Al3LiNi4 in P4/mmm by r²SCAN → crystallographic density Dx 5.82 g/cc, E_hull (compound itself excluded from the hull) 39 meV/atom, cohesive energy Ec 4.36 eV atom⁻¹, total DOS at the Fermi energy 0.40 per eV per atom
Ho2MgGe2 in P4/mbm by r²SCAN → crystallographic density Dx 7.60 g/cc, E_hull (compound itself excluded from the hull) -27 meV/atom, total DOS at the Fermi energy 0.25 per eV per atom
MnO9P3 in Cc by r²SCAN+U → crystallographic density Dx 3.05 g/cc, E_hull (compound itself excluded from the hull) -27 meV/atom
Ba24O36Sr11Yb in Pmm2 by r²SCAN → crystallographic density Dx 5.85 g/cc, E_hull (compound itself excluded from the hull) 24 meV/atom, cohesive energy Ec 5.21 eV atom⁻¹, total DOS at the Fermi energy 0.13 per eV per atom
AsO3Tl in R-3 by r²SCAN → crystallographic density Dx 6.46 g/cc, E_hull (compound itself excluded from the hull) -31 meV/atom, cohesive energy Ec 3.95 eV atom⁻¹
GeSSe in P2_1/c by r²SCAN+D4 → crystallographic density Dx 3.89 g/cc, E_hull (compound itself excluded from the hull) 6 meV/atom; vs expt.: GeSSe (α): density 4 g/cm³
C2V5 in P-1, treated as non-magnetic by r²SCAN → crystallographic density Dx 5.86 g/cc, cohesive energy Ec 5.93 eV atom⁻¹, total DOS at the Fermi energy 0.58 per eV per atom
Ga7InO28Si8 in P1 by r²SCAN → crystallographic density Dx 4.34 g/cc, E_hull (compound itself excluded from the hull) 39 meV/atom, cohesive energy Ec 5.71 eV atom⁻¹
Bi2Ge3S6 in R3m by r²SCAN+rVV10 → crystallographic density Dx 5.45 g/cc, E_hull (compound itself excluded from the hull) 130 meV/atom, cohesive energy Ec 3.49 eV atom⁻¹, total DOS at the Fermi energy 0.16 per eV per atom
Al3BC3 in P6_3/mmc by r²SCAN → crystallographic density Dx 2.67 g/cc, E_hull (compound itself excluded from the hull) 6 meV/atom, cohesive energy Ec 5.90 eV atom⁻¹; vs expt.: Al3BC3 (phase not stated): density 2.58 g/cm³ (ceramic)
FeCo6 in I4/mmm by r²SCAN → crystallographic density Dx 8.76 g/cc, E_hull (compound itself excluded from the hull) 3 meV/atom, cohesive energy Ec 4.78 eV atom⁻¹, total DOS at the Fermi energy 0.80 per eV per atom
BaO6Sr5 in C2/m by r²SCAN → crystallographic density Dx 5.20 g/cc, E_hull (compound itself excluded from the hull) 16 meV/atom, cohesive energy Ec 5.26 eV atom⁻¹
perrierite-type O22Si4Sr4Ti5 in C2/m by r²SCAN+U → crystallographic density Dx 4.10 g/cc, E_hull (compound itself excluded from the hull) -6 meV/atom
CHf2N in R-3m by r²SCAN+rVV10 → crystallographic density Dx 13.28 g/cc, E_hull (compound itself excluded from the hull) 9 meV/atom, cohesive energy Ec 8.09 eV atom⁻¹, total DOS at the Fermi energy 0.22 per eV per atom
Rh3Zr5 in P6_3/mcm by r²SCAN → crystallographic density Dx 8.26 g/cc, E_hull (compound itself excluded from the hull) 19 meV/atom, cohesive energy Ec 6.24 eV atom⁻¹, total DOS at the Fermi energy 0.84 per eV per atom
Ba2SnSb3 in Pnma by r²SCAN+rVV10 → crystallographic density Dx 5.87 g/cc, E_hull (compound itself excluded from the hull) 39 meV/atom, cohesive energy Ec 3.56 eV atom⁻¹, total DOS at the Fermi energy 0.24 per eV per atom
Au5Ta in P4/mmm by r²SCAN → crystallographic density Dx 18.45 g/cc, E_hull (compound itself excluded from the hull) 4 meV/atom, cohesive energy Ec 4.23 eV atom⁻¹, total DOS at the Fermi energy 0.45 per eV per atom
RuScSi in Pnma by r²SCAN → crystallographic density Dx 6.04 g/cc, E_hull (compound itself excluded from the hull) 32 meV/atom, cohesive energy Ec 5.93 eV atom⁻¹, total DOS at the Fermi energy 0.81 per eV per atom
YRu2Si in Cmcm by r²SCAN → crystallographic density Dx 7.45 g/cc, cohesive energy Ec 6.03 eV atom⁻¹, total DOS at the Fermi energy 0.519 per eV per atom
skippenite (Bi2TeSe2) in R-3m by rev-vdW-DF2 → crystallographic density Dx 7.56 g/cc, E_hull (compound itself excluded from the hull) 37 meV/atom; vs expt.: density 7.94 g/cm³ (skippenite, calculated from X-ray cell)
RhSiTa in Pnma by r²SCAN → crystallographic density Dx 11.92 g/cc, E_hull (compound itself excluded from the hull) -150 meV/atom, cohesive energy Ec 6.88 eV atom⁻¹, total DOS at the Fermi energy 0.17 per eV per atom
tetragonal Ge3Ru2 by r²SCAN+rVV10 → crystallographic density Dx 9.22 g/cc, E_hull (compound itself excluded from the hull) 7 meV/atom, cohesive energy Ec 5.45 eV atom⁻¹; vs expt.: Ge3Ru2 (orthorhombic Ge3Ru2 type, Pbcn): density 9.23 g/cm³ (X-ray density)
Ca3O6U in R-3 by r²SCAN → crystallographic density Dx 4.95 g/cc, E_hull (compound itself excluded from the hull) -44 meV/atom, cohesive energy Ec 6.30 eV atom⁻¹
CuMnZr4 in P4/mcc by r²SCAN → crystallographic density Dx 6.87 g/cc, E_hull (compound itself excluded from the hull) 53 meV/atom, cohesive energy Ec 5.03 eV atom⁻¹, total DOS at the Fermi energy 1.18 per eV per atom
InS3Y in P2_1/m by r²SCAN → crystallographic density Dx 3.58 g/cc, E_hull (compound itself excluded from the hull) 52 meV/atom, cohesive energy Ec 4.60 eV atom⁻¹
Hf2Co2Ga in P4/mbm by r²SCAN → crystallographic density Dx 11.43 g/cc, E_hull (compound itself excluded from the hull) 112 meV/atom, cohesive energy Ec 5.36 eV atom⁻¹, total DOS at the Fermi energy 0.70 per eV per atom
In2N3Ti5 in R-3m by r²SCAN → crystallographic density Dx 6.37 g/cc, E_hull (compound itself excluded from the hull) 12 meV/atom, cohesive energy Ec 5.60 eV atom⁻¹, total DOS at the Fermi energy 0.59 per eV per atom
12R-Ba4CeMn3O12 by r²SCAN+U → crystallographic density Dx 6.19 g/cc, E_hull (compound itself excluded from the hull) -9 meV/atom
C4N10O2 in P2_12_12_1 by r²SCAN+rVV10 → crystallographic density Dx 1.92 g/cc, E_hull (compound itself excluded from the hull) 818 meV/atom, cohesive energy Ec 4.75 eV atom⁻¹
B3CoV in Cmcm by r²SCAN+rVV10 → crystallographic density Dx 6.17 g/cc, E_hull (compound itself excluded from the hull) -4 meV/atom, cohesive energy Ec 6.38 eV atom⁻¹, total DOS at the Fermi energy 0.33 per eV per atom
N4Sc5 in C2/m by r²SCAN → crystallographic density Dx 4.04 g/cc, cohesive energy Ec 6.32 eV atom⁻¹, total DOS at the Fermi energy 0.223 per eV per atom
AlRhY4 in F-43m by r²SCAN → crystallographic density Dx 5.22 g/cc, E_hull (compound itself excluded from the hull) -9 meV/atom, cohesive energy Ec 4.78 eV atom⁻¹, total DOS at the Fermi energy 0.61 per eV per atom